Computed values

When Sc₂Rh₂In₃ (C2/m) is calculated with r2SCAN, the nearest neighbours (Rh–In) is 2.69 Å and the nearest neighbours (Sc–Rh) is 2.73 Å. When Ba2MgAu4In3 (P-4m2) is calculated with r2SCAN, the nearest neighbours (Au–In) is 2.76 Å, the nearest neighbours (Mg–Au) is 2.79 Å and the nearest neighbours (Ba–Au) is 3.58 Å.